DFT results

Compound  Space group  Case  Functional  Minimum He-Si distance [Å]  Minimum He-Ti distance [Å]  off-centre distance of helium from the closest ideal titanium site (vacated) [Å]
TiSi  Pnma  He trapped at a vacancy of Ti, He next to 7 Si and 6 Ti  r2SCAN  2.52  3.22  0.01